First-principles data

PBEsol on r²SCAN geometries predicts that Ru interstitial in a-La$_{2}$Hf$_{2}$O$_{7}$ (averaged over the lowest-energy site in each cell) (remark: not checked against measurements; a learned potential made the glass) has a transition level (+4/+2) above E$_{v}$ of 1.18 eV, a double donor level (+2/+1) above E$_{v}$ of 1.62 eV, a donor level (+1/0) above E$_{v}$ of 1.68 eV and an acceptor ionization energy (0/-1) of 3.22 eV.

G0W0 from r²SCAN + r²SCAN relaxation energies predicts that a W dopant on a Si site (W$_{\mathrm{Si}}$) in zircon-type ZrSiO$_{4}$ (remark: spin-orbit coupling matters here, and is left out; less sure for a partly filled d or f shell; the host's gap may be too narrow; not converged with the cell's size; not checked against measurements) has a double donor level (+2/+1) above E$_{v}$ of 3.74 eV.

DD-r²SCAN predicts that an Al dopant on a Sn site (Al$_{\mathrm{Sn}}$) in rutile SnO$_{2}$ (total spin moment of 2 μB in the +1 charge state and 1 μB in the 0 charge state) has a donor level (+1/0) above E$_{v}$ of 0.96 eV and a donor ionization energy (+1/0) of 3.03 eV.

DD-RSH-CAM + a hydrogenic model with r²SCAN's band mass gives Na in an interstitial position (Na$_{\mathrm{i}}$) in ordered Mg$_{0.5}$Zn$_{0.5}$Se (P$\bar{4}$m2) (ordered phase of the alloy) (remark: a lower state may be missing; this method missed its lab check) a donor level (+1/0) above E$_{v}$ of 3.71 eV and a donor ionization energy (+1/0) of 0.04 eV.

hybrid DFT (HSE06) predicts that Mn in an interstitial position (Mn$_{\mathrm{i}}$) in B3 AlSb (remark: a lower state may be missing; the guest may have taken a host atom's site; spin-orbit coupling matters here, and is left out; less sure for a partly filled d or f shell; this method missed its lab check) has a transition level (+1/-1) above E$_{v}$ of 1.28 eV and a transition level (+1/-1) below E$_{c}$ of 0.48 eV.

DD-RSH-CAM gives a Co dopant on a Ga site (Co$_{\mathrm{Ga}}$) in alpha-Ga$_{2}$O$_{3}$ (R$\bar{3}$c) (remark: less sure for a partly filled d or f shell; the host's gap may be too wide; this method missed its lab check) a transition level (+2/0) above E$_{v}$ of 1.36 eV, a transition level (+2/0) below E$_{c}$ of 4.53 eV, an acceptor ionization energy (0/-1) of 3.30 eV and an acceptor level (0/-1) below E$_{c}$ of 2.59 eV.

hybrid DFT (HSE06) gives a Zn dopant on an In site next to a missing In atom (Zn$_{\mathrm{In}}$–v$_{\mathrm{In}}$) in bixbyite In$_{2}$O$_{3}$ (at In sites with 6 O neighbors (average 2.18 Å) and 6 O neighbors (average 2.19 Å), spin moment 4 μB in the +2 charge state and 3 μB in the +1 charge state) (remark: the same atoms are lower as another defect; the spin is unsure; the host itself traps this carrier about as well) a double donor level (+2/+1) above E$_{v}$ of 0.43 eV and a double donor level (+2/+1) below E$_{c}$ of 2.17 eV.

DD-r²SCAN predicts that a C dopant on an As site next to a Ga-on-As antisite defect (C$_{\mathrm{As}}$–Ga$_{\mathrm{As}}$) in zinc-blende GaAs (F$\bar{4}$3m) (energetically preferred configuration in each charge state) (remark: the spin is unsure) has a donor level (+1/0) above E$_{v}$ of 0.08 eV, a pressure derivative of the (+1/0) level position above the valence-band maximum of -6 meV/GPa and a pressure coefficient of the energy separation from the (+1/0) level up to the CBM of 120 meV/GPa.

DD-RSH-CAM predicts that a Li dopant on a C site (Li$_{\mathrm{C}}$) in Si$_{2}$CN$_{4}$ (Aea2) has a triple donor level (+3/+2) above E$_{v}$ of 2.28 eV, a triple donor level (+3/+2) below E$_{c}$ of 5.18 eV, a double donor level (+2/+1) above E$_{v}$ of 3.15 eV and a double donor level (+2/+1) below E$_{c}$ of 4.31 eV.

HISS predicts that a N dopant on an O site (N$_{\mathrm{O}}$) in anatase TiO$_{2}$ (M$_{tot}$ = 1 μ_B at q = +2, M$_{tot}$ = 0 μ_B at q = +1, metastable state at q = +2) (remark: one charge is never the lowest (negative U); this method missed its lab check) has a double donor level (+2/+1) above E$_{v}$ of 3.05 eV and a double donor level (+2/+1) below E$_{c}$ of 1.41 eV.

hybrid DFT (HSE06) predicts that a Si dopant on a S site (Si$_{\mathrm{S}}$) in 1T-HfS$_{2}$ (remark: not converged with the cell's size; a lower state may be missing) has a triple donor level (+3/+2) above E$_{v}$ of 1.42 eV and a triple donor level (+3/+2) below E$_{c}$ of 0.44 eV.

HISS gives Ge on C's site next to interstitial H in C (Fd-3m) (net spin 1 μB at charge 0 and 0 μB at charge -1, in a metastable form at charge 0) (remark: the pair isn't bound at some charges; this method missed its lab check) an acceptor ionization energy (0/-1) of 4.38 eV and an acceptor level (0/-1) below E$_{c}$ of 1.64 eV.

DD-RSH-CAM gives a C dopant on an O site (C$_{\mathrm{O}}$) in YAG (Y$_{3}$Al$_{5}$O$_{12}$) (Ia$\bar{3}$d) (remark: an unsure finite-size correction; the host's gap may be too wide) a transition level (+6/+4) above E$_{v}$ of 2.97 eV and a transition level (+6/+4) below E$_{c}$ of 5.11 eV.

r²SCAN+rVV10+SOC gives Ni on Mo's site beside an adatom of H in free-standing monolayer 2H-MoS2 (remark: such values missed their lab check) a double acceptor level (-1/-2) above E$_{v}$ of 2.35 eV, a double acceptor level (-1/-2) below E$_{c}$ of -0.62 eV and a charge-state transition energy E(-1/-2) on the absolute vacuum scale of -3.78 eV.

DFT (r2SCAN) gives a Ti dopant on a Mg site next to a missing O atom (Ti$_{\mathrm{Mg}}$–v$_{\mathrm{O}}$) in periclase (MgO) (energetically preferred configuration in each charge state) (remark: not checked against measurements) an acceptor ionization energy (0/-1) of 5.40 eV, a pressure derivative of the (0/-1) level position above the valence-band maximum of 24 meV/GPa and a pressure coefficient of the energy separation from the (0/-1) level up to the CBM of 37 meV/GPa.

r²SCAN with HSE06 band edges predicts that a Re dopant on an Al site (Re$_{\mathrm{Al}}$) in ordered In$_{0.25}$Al$_{0.75}$As (P$\bar{4}$3m) (ordered phase of the alloy) (remark: spin-orbit coupling matters here, and is left out; less sure for a partly filled d or f shell) has a double donor level (+2/+1) above E$_{v}$ of 0.33 eV, a double donor level (+2/+1) below E$_{c}$ of 1.83 eV, a donor level (+1/0) above E$_{v}$ of 0.81 eV, a donor ionization energy (+1/0) of 1.34 eV, an acceptor ionization energy (0/-1) of 1.81 eV and an acceptor level (0/-1) below E$_{c}$ of 0.34 eV.